Computed values

PBEsol ΔSCF on r2SCAN+rVV10 geometries predicts that a surface In atom (bonded to 4 O, and to 2 F of the adsorbate; 1.1 Å below the adsorbate-free surface's top heavy atom; one of 2 alike) beside reacted MoF6 (split into F5MoO (with O from the slab, on In) and F (on In)) on fluorinated bixbyite In₂O₃(111) slab with 3.4 bridge-site F atoms per nm² of surface (coverage 0.56 per nm²) (remark: its lab check passed, but had no case like this; its calibration, in a metal, may not carry over; other products may be lower) has a BE(In 3d5/2) relative to E_vac of the surface prior to adsorption (single-line experimental calibration) of 450.11 eV.